We ran PBEsol on MgSc2Sn (P4/mmm) (remark: without LO-TO splitting) and found that its highest phonon wavenumber at q = 0 (without LO–TO splitting) is 277 cm⁻¹.
When ordered CuGa₀.₅Al₀.₅SSe (C2) is calculated with r²SCAN (remark: without LO-TO splitting), the highest phonon wavenumber at q = 0 (without LO–TO splitting) is 418 cm⁻¹.
When MgBeZn₄S₆ (P3m1) is calculated with r²SCAN (remark: without LO-TO splitting), the highest phonon wavenumber at q = 0 (without LO–TO splitting) is 606 cm⁻¹.
We ran HSE06 on germanium disulphide (GeS₂) (I4̄2d) (remark: without LO-TO splitting) and found that its highest phonon wavenumber at q = 0 (without LO–TO splitting) is 411 cm⁻¹.
When CsSnGaF6 (P1) (-1.2% uniaxial strain along [001]) is calculated with r²SCAN (remark: doubtful; without LO-TO splitting), the highest phonon wavenumber at q = 0 (without LO–TO splitting) is 569 cm⁻¹.
When Sc₃ZnAl₂ (P4/mmm) (under biaxial strain of +3% in the (110) plane) is calculated with HSEsol (remark: without LO-TO splitting), the highest phonon wavenumber at q = 0 (without LO–TO splitting) is 282 cm⁻¹.
We ran PBEsol+D3(BJ) on Rb₂SCl₆ (Fm3̄m) (-0.5% uniaxial strain parallel to [111]) (remark: without LO-TO splitting) and found that its highest phonon wavenumber at q = 0 (without LO–TO splitting) is 360 cm⁻¹.
When ordered In₀.₂₅Al₀.₇₅Sb (P3m1) is calculated with r²SCAN (remark: without LO-TO splitting), the highest phonon wavenumber at q = 0 (without LO–TO splitting) is 325 cm⁻¹.